Task: estimate the DFT (r2SCAN) result for Ag-doped Σ5 (001) twist grain boundary in bcc Mo (on the most open Mo site of the GB, 1 solute/0.99 nm²) (remark: this method missed its lab check).
Answer: segregation energy ΔE_seg from a bulk Mo substitutional site (negative if bound) -0.94 eV